Calculated properties

Compound  Symmetry  Method  Result
Al₃GaP₂As₂  Pm  DFT (PBEsol)  mean nearest-neighbour (NN) distance of aluminum for a coordination number of 4 2.414 Å; mean nearest-neighbour (NN) distance of gallium for a coordination number of 4 2.405 Å
Al₅InAs₄Sb₂  C222  DFT (PBEsol)  mean nearest-neighbour (NN) distance of aluminum for a coordination number of 4 2.546 Å
Al₅GaP₃As₃  Cm  DFT (PBEsol)  mean nearest-neighbour (NN) distance of aluminum for a coordination number of 4 2.412 Å; mean nearest-neighbour (NN) distance of gallium for a coordination number of 4 2.406 Å
GaScAl2B2N6  Cm  DFT (PBE)  mean nearest-neighbour (NN) distance of aluminum for a coordination number of 4 1.907 Å; mean nearest-neighbour (NN) distance of scandium for a coordination number of 4 2.054 Å